At the PBE level, Li2SnF6 (P42/mnm) shows a net magnetization of 0.00 μB/atom.
According to r2SCAN, CoOsO2Cl4 (C2/m) (remark: the magnetic order is undecided) has a net magnetization of 0.38 μB/atom.
According to r2SCAN, Y2Be2S (R-3m) has a net magnetization of 0.00 μB/atom.
At the r2SCAN+U level, AgMnVO4 (Pnma) shows a net magnetization of 0.00 μB/atom.
At the PBE level, MnFe2F9 (P4/mmm) shows a net magnetization of 0.01 μB/atom.
According to rev-vdW-DF2, Cu3Te (R-3m) has a net magnetization of 0.00 μB/atom.
At the r2SCAN+U+rVV10 level, TlCrCl3 (Pnma) shows a net magnetization of 0.80 μB/atom.
At the r2SCAN+rVV10 level, CuZn2GaSe4 (P2221) shows a net magnetization of 0.00 μB/atom.
At the PBE level, RhSb (P63/mmc) shows a net magnetization of 0.00 μB/atom.
According to PBE, RbMnZrF7 (Cmcm) has a net magnetization of 0.00 μB/atom.
At the r2SCAN level, Na3CaMnO5 (P1) shows a net magnetization of 0.00 μB/atom.
At the r2SCAN+D4 level, ScBr3 (R-3) shows a net magnetization of 0.00 μB/atom.
According to r2SCAN, Sc9Pt4Ge (P63/mmc) has a net magnetization of 0.00 μB/atom.
According to r2SCAN+D4, HgSi2H6 (Pnnm) has a net magnetization of 0.00 μB/atom.
According to r2SCAN, Li7AsF4 (I4/mmm) has a net magnetization of 0.00 μB/atom.
According to r2SCAN, Cs3BiF6 (P42/m) has a net magnetization of 0.00 μB/atom.
According to PBE, Ta2VCo2Si3 (Cmc21) has a net magnetization of 0.00 μB/atom.
At the PBE level, LiLaBi2 (P4/nmm) shows a net magnetization of 0.00 μB/atom.
According to r2SCAN, Zr2N2S (P-3m1) has a net magnetization of 0.00 μB/atom.
According to r2SCAN, Mn3Si (Pm-3m) has a net magnetization of 0.39 μB/atom.
At the r2SCAN level, SrEuRu4Ge4 (P4/mmm) shows a net magnetization of 0.00 μB/atom.
At the r2SCAN level, LaMnGa (Amm2) shows a net magnetization of 0.34 μB/atom.
According to LDA, YAuSn (R3m) has a net magnetization of 0.00 μB/atom.
At the r2SCAN level, Li4BaMgTe4 (I-4m2) shows a net magnetization of 0.00 μB/atom.
At the r2SCAN level, CsZn4TlSb4 (I4) shows a net magnetization of 0.00 μB/atom.
At the r2SCAN+rVV10 level, NbTe3Br6 (P-1) shows a net magnetization of 0.00 μB/atom.
At the r2SCAN+rVV10 level, KCuF4 (C2/c) shows a net magnetization of 0.00 μB/atom.
According to r2SCAN, La2GaGe2 (Immm) has a net magnetization of 0.05 μB/atom.
According to r2SCAN, Cs2KAs (F-43m) has a net magnetization of 0.00 μB/atom.
According to r2SCAN, LiBi3O4Cl2 (Amm2) has a net magnetization of 0.00 μB/atom.
At the r2SCAN level, MgRh6Sb4 (P-6m2) shows a net magnetization of 0.00 μB/atom.
At the r2SCAN+rVV10 level, Li7SbTe2 (Cmcm) shows a net magnetization of 0.00 μB/atom.